First-principles data

VCr2CoRh4 (I4/mmm) by PBEsol+DMFT -> largest lasting moment of a d shell in the paramagnet 1.408 μB, largest instantaneous moment of a d shell 2.505 μB, mass enhancement of the quasiparticles 2.069
LaRh₂Si₂ (I4/mmm) by PBEsol+DMFT -> largest lasting moment of a d shell in the paramagnet 0.046 μB, largest instantaneous moment of a d shell 1.189 μB, mass enhancement of the quasiparticles 1.041
MnPdS₂ (R3̄m) by PBEsol+DMFT -> largest lasting moment of a d shell in the paramagnet 2.070 μB, largest instantaneous moment of a d shell 2.607 μB
LuCu6Se8 (Fm-3m) by PBEsol+DMFT -> largest lasting moment of a d shell in the paramagnet 0.010 μB, largest instantaneous moment of a d shell 0.437 μB, mass enhancement of the quasiparticles 1.007
Ta₂NiPt (Pmm2), under 2 GPa by PBEsol+DMFT -> largest lasting moment of a d shell in the paramagnet 0.093 μB, largest instantaneous moment of a d shell 1.059 μB, mass enhancement of the quasiparticles 1.111
HfTi₃C₃Si (R3m), uniaxially strained by +0.5% along [0001] by PBEsol+DMFT -> largest lasting moment of a d shell in the paramagnet 0.065 μB, largest instantaneous moment of a d shell 1.532 μB, mass enhancement of the quasiparticles 1.080
Zr₄HfVN₆ (C2/m) by PBEsol+DMFT -> largest lasting moment of a d shell in the paramagnet 0.540 μB, largest instantaneous moment of a d shell 1.827 μB, mass enhancement of the quasiparticles 1.285
Fe5Ga4Si (P4/mmm) by PBEsol+DMFT -> largest lasting moment of a d shell in the paramagnet 0.713 μB, largest instantaneous moment of a d shell 1.812 μB, mass enhancement of the quasiparticles 1.709
Fe4CoSn2 (R-3m), at 3 GPa by PBEsol+DMFT -> largest lasting moment of a d shell in the paramagnet 2.218 μB, largest instantaneous moment of a d shell 2.532 μB
Pt3Ni4Cu (I4/mmm), at 10 GPa by PBEsol+DMFT -> largest lasting moment of a d shell in the paramagnet 0.282 μB, largest instantaneous moment of a d shell 1.043 μB, mass enhancement of the quasiparticles 1.652
Ru₅Ir (Cmmm) by PBEsol+DMFT -> largest lasting moment of a d shell in the paramagnet 0.131 μB, largest instantaneous moment of a d shell 1.586 μB, mass enhancement of the quasiparticles 1.185
Ca₃TiN₃ (Cmcm) by PBEsol+DMFT -> largest lasting moment of a d shell in the paramagnet 0.235 μB, largest instantaneous moment of a d shell 1.461 μB, mass enhancement of the quasiparticles 1.360
NaLiBa2Nb4O12 (I4/mmm) by PBEsol+DMFT -> largest lasting moment of a d shell in the paramagnet 0.137 μB, largest instantaneous moment of a d shell 1.422 μB, mass enhancement of the quasiparticles 1.145
TiNb2Al (P42/mmc) by PBEsol+DMFT -> largest lasting moment of a d shell in the paramagnet 0.263 μB, largest instantaneous moment of a d shell 1.750 μB, mass enhancement of the quasiparticles 1.181
V₃GaC (Pm3̄m), at the lattice parameters of Ti₃GaC by PBEsol+DMFT -> largest lasting moment of a d shell in the paramagnet 0.732 μB, largest instantaneous moment of a d shell 2.006 μB, mass enhancement of the quasiparticles 1.733
Mn2SbN (P-6m2) by PBEsol+DMFT (remark: not the ground state) -> largest lasting moment of a d shell in the paramagnet 3.938 μB, largest instantaneous moment of a d shell 4.055 μB
Pt₃Fe₂Co (Pmm2) by PBEsol+DMFT -> largest lasting moment of a d shell in the paramagnet 2.347 μB, largest instantaneous moment of a d shell 2.674 μB
CsCrTe₂ (R3m), under 1 GPa by PBEsol+DMFT -> largest lasting moment of a d shell in the paramagnet 3.363 μB, largest instantaneous moment of a d shell 3.562 μB
Lu2NiO4 (Fmmm) by PBEsol+DMFT -> largest lasting moment of a d shell in the paramagnet 1.794 μB, largest instantaneous moment of a d shell 1.858 μB
CrRh3 (Pm-3m), -2% biaxial strain in the (001) plane by PBEsol+DMFT -> largest lasting moment of a d shell in the paramagnet 1.437 μB, largest instantaneous moment of a d shell 2.511 μB, mass enhancement of the quasiparticles 2.183
Ni₂SiO₄ (Fd3̄m), uniaxially strained by -0.5% along [111] by PBEsol+DMFT -> largest lasting moment of a d shell in the paramagnet 1.878 μB, largest instantaneous moment of a d shell 1.910 μB
TaVGe (I4/mmm) by PBEsol+DMFT -> largest lasting moment of a d shell in the paramagnet 0.135 μB, largest instantaneous moment of a d shell 1.802 μB, mass enhancement of the quasiparticles 1.125
PtCoAl (P6₃/mmc) by PBEsol+DMFT -> largest lasting moment of a d shell in the paramagnet 0.528 μB, largest instantaneous moment of a d shell 1.444 μB, mass enhancement of the quasiparticles 1.839
Rh₃PtCu₄ (P2/m) by PBEsol+DMFT -> largest lasting moment of a d shell in the paramagnet 0.204 μB, largest instantaneous moment of a d shell 1.269 μB, mass enhancement of the quasiparticles 1.169